crystal & symmetry & case & functional & remark & result \\
\hline
amorphous SiO2 with 4.1 Si-CH3 per nm² & - & band of the antisymmetric Si-C stretch of CH3 bonded to Si (mixed with the rock of CH3 bonded to Si; motion of the slab's own bonds; one mode per cell), 1.5 nm² cell & r2SCAN+rVV10 & such values missed their lab check in r2SCAN+rVV10; one small patch, and a learned potential made the glass & wave number (harmonic) 815 cm⁻¹ \\
wurtzite GaN & P63mc & B on Ga's site next to B on Ga's site, charge +1, C1 symmetry, local vibrational mode: the 7th highest of 13 found about its light atoms, in a phonon gap & r2SCAN & its lab check passed, but had no case like this; further local modes may be missing & wave number within the harmonic approximation 488 cm⁻¹; ω_harm (¹¹B → ¹⁰B at both defect B atoms) 492 cm⁻¹ \\
otherwise hydrogen-covered germanium (110) face & - & band of the Ge-H stretch of GeH bonded to three Ge (2 modes per cell) beside the reacting site before the step BH3(g) → BH2* + H* (at two bonded surface atoms (bare Ge and bare Ge)), 1.4 nm² cell & rev-vdW-DF2 & - & intensity-weighted ⟨ν̃_harm⟩ 1938 cm⁻¹ \\
(0001) surface of β-Si3N4 bearing 6.0 NH2 and 6.0 NH per square nanometer & - & band of the N-H stretch of hydrogen-bonded NH2 bonded to Hf and Si (the lower in wavenumber of 2 such; one mode per cell) at the reacting site before the step N-H* + N-Hf(NH2)3* → (N)2Hf(NH2)2* + NH3 (earlier: HfCl4 binds at N-H and loses Cl as HCl, then NH3 replaces the grafted group's Cl with NH2, releasing HCl (three times)), 1.5 nm² cell & r2SCAN+rVV10 & such values missed their lab check in r2SCAN+rVV10 & wave number (harmonic) 3262 cm⁻¹; harmonic wavenumber after deuteration (H → D) 2370 cm⁻¹ \\
magnesia & Fm-3m, cubic & boron–titanium defect pair (BMg–TiMg), charge +1, C1 symmetry, local vibrational mode: the highest of 4, mainly a stretch of O-B & RPBE at r2SCAN's lattice & its lab check passed, but had no case like this & wave number within the harmonic approximation 1146 cm⁻¹ \\
hydroxylated TiO2 (anatase) (001), terminal OH density 4.7/nm² & - & band of the torsion of OH bonded to Ti (the lower in wavenumber of 2 such; 2 modes per cell), 1.3 nm² cell & PBEsol & such values missed their lab check in r2SCAN+rVV10; the real surface's full reconstruction is left out & intensity-weighted ⟨ν̃_harm⟩ 647 cm⁻¹ \\
otherwise hydrogen-covered silicon (110) face & - & band of the Si-H stretch of SiH3 bonded to Si (the higher in wavenumber of 2 such; one mode per cell) at the reacting site after the step SiH3CH3(g) → SiH3* + CH3* (at two bonded surface atoms (bare Si and bare Si)), 1.3 nm² cell & rev-vdW-DF2 & the product may have lower forms & wave number (harmonic) 2175 cm⁻¹ \\
amorphous InGaZnO4 with 6.9 OH per nm² & - & band of the antisymmetric C-H stretch of CH3 bonded to N (the higher in wavenumber of 2 such; 2 modes per cell) at the reacting site before the step O-H* + O-SiMe2(NMe2)* → (O)2SiMe2* + HNMe2 (earlier: SiMe2(NMe2)2 binds at O-H and loses NMe2 as HNMe2), 1.2 nm² cell & PBEsol & such values missed their lab check in r2SCAN+rVV10; one small patch, and a learned potential made the glass & intensity-weighted ⟨ν̃_harm⟩ 3032 cm⁻¹ \\
hydroxylated α-Al2O3(0001), with 15.3 bridging OH per nm² & - & band of the bend of OH bonded to two Al (the highest in wavenumber of 3 such; one mode per cell) at the reacting site before the step O-H* + SiPh(OMe)3 → O-SiPh(OMe)2* + MeOH, 1.4 nm² cell & rev-vdW-DF2 & such values missed their lab check in r2SCAN+rVV10 & wave number (harmonic) 914 cm⁻¹ \\
C-type scandium(III) oxide & - & hydrogen–hydrogen defect pair (H(i)–H(i)), charge 0, C1 symmetry, local vibrational mode: the 2nd highest of 4, a rattling of H2 mixed with its rotation, which is far from harmonic & RPBE at r2SCAN's lattice & the structure may be metastable in r2SCAN & wave number within the harmonic approximation 1078 cm⁻¹ \\
hydroxylated monoclinic HfO2(-111), with 2.3 terminal OH and 2.3 bridging OH per nm² & - & band of the O-H stretch of hydrogen-bonded OH bonded to two Hf (the highest in wavenumber of 3 such; one mode per cell) at the reacting site after the step O-H* + TaCl5 → O-TaCl4* + HCl, 1.3 nm² cell & rev-vdW-DF2 & such values missed their lab check in r2SCAN+rVV10; the product may have lower forms & wave number (harmonic) 3264 cm⁻¹ \\
monoclinic zirconium oxide & - & lithium at the zirconium position (LiZr), charge -1, C1 symmetry, local vibrational mode: the only one, mainly a stretch of O-O & r2SCAN & its lab check passed, but had no case like this & wave number within the harmonic approximation 869 cm⁻¹; harmonic wavenumber after ¹⁶O → ¹⁸O isotopic substitution of the defect's oxygen 844 cm⁻¹; ω_harm (¹⁶O → ¹⁸O at an O 1.48 Å from the defect O) 846 cm⁻¹ \\
rhombohedral perovskite lanthanum aluminum oxide & - & nitrogen–strontium defect pair (NO–SrLa), charge +2, C1 symmetry, local vibrational mode: the 3rd highest of 3 found about its light atoms & HSE06 at r2SCAN's lattice & its lab check passed, but had no case like this; may lie within the host's longitudinal optical band & wave number within the harmonic approximation 811 cm⁻¹ \\
zinc-blende GaAs & F-43m & C on As's site next to S on As's site, charge 0, Cs symmetry, local vibrational mode: the highest of 3, mainly a stretch of Ga-C & PBEsol at r2SCAN's lattice & - & harmonic frequency calculated in the 64-atom host supercell with one k-point 565 cm⁻¹ \\
clean Mo(110) surface & - & band of the wag of H bonded to Mo and Si (2 modes per cell) at the reacting site after the step SiH2Cl2 → SiH2Cl* + Cl*, 1.1 nm² cell & r2SCAN+rVV10 & such values missed their lab check in r2SCAN+rVV10; the product may have lower forms & intensity-weighted ⟨ν̃_harm⟩ 330 cm⁻¹; harmonic wavenumber after deuteration (H → D) 240 cm⁻¹ \\
clean Ir(111) surface & - & band of the rock of CH3 bonded to Ga (mixed with the rock of CH3 bonded to Ir; the highest in wavenumber of 3 such; one mode per cell) at the reacting site after the step GaMe3 → GaMe2* + Me*, 1.0 nm² cell & r2SCAN+rVV10 & such values missed their lab check in r2SCAN+rVV10; the product may have lower forms & wave number (harmonic) 761 cm⁻¹; harmonic wavenumber after deuteration (H → D) 582 cm⁻¹ \\